We ran PBEsol on HSE06 geometries on a pair made of S on the O site and Zr on the Si site in alpha-quartz silica (charge -1, spin 1/2, about C1 symmetry) and found that its summed spin population Σρ(O) is 0.30 electrons, its summed spin population Σρ(S) is 0.06 electrons, its summed spin population Σρ(Si) is 0.09 electrons and its summed spin population Σρ(Zr) is 0.55 electrons. We ran r2SCAN on HSE06 geometries on Sc on the Sn site in rutile tin dioxide [P42/mnm, no. 136] (charge 0, spin 1/2, about Cs symmetry) and found that its summed spin population Σρ(O) is 1.04 electrons, its summed spin population Σρ(Sc) is -0.01 electrons and its summed spin population Σρ(Sn) is -0.03 electrons. When Y on the Zr site in tetragonal zirconium silicate (ZrSiO4) [I41/amd, no. 141] (charge +1, spin 1, about C1 symmetry) is calculated with r2SCAN on HSE06 geometries, the summed spin population Σρ(O) is 2.08 electrons, the summed spin population Σρ(Si) is -0.03 electrons, the summed spin population Σρ(Y) is 0.00 electrons and the summed spin population Σρ(Zr) is -0.05 electrons. We ran DD-PBE0 on HSE06 geometries on Y on the Zr site in baddeleyite (zirconia) (charge 0, spin 1/2, about C1 symmetry) (remark: a lower, rearranged state exists) and found that its summed spin population Σρ(O) is 1.04 electrons, its summed spin population Σρ(Y) is -0.01 electrons and its summed spin population Σρ(Zr) is -0.04 electrons. We ran PBEsol on HSE06 geometries on Pt on Zn's site in wurtzite ZnO [P63mc] (charge -1, spin 1/2, about Cs symmetry) and found that its summed spin population Σρ(O) is 0.40 electrons, its summed spin population Σρ(Pt) is 0.48 electrons and its summed spin population Σρ(Zn) is 0.13 electrons. When Pt on the Ti site in rutile titanium dioxide [P42/mnm, no. 136] (charge +1, spin 1/2, about C1 symmetry) is calculated with PBEsol on HSE06 geometries, the summed spin population Σρ(O) is 0.74 electrons, the summed spin population Σρ(Pt) is 0.29 electrons and the summed spin population Σρ(Ti) is -0.03 electrons.